Simulation summary

At the DFT (PBEsol) level, PtInGa in F4̄3m, #216 shows a DOS near EF (about ±0.4 eV) of 0.454 states/eV per atom.
According to DFT (PBEsol), Pd (remark: doubtful) has a DOS near EF (about ±0.4 eV) of 1.651 states/eV per atom.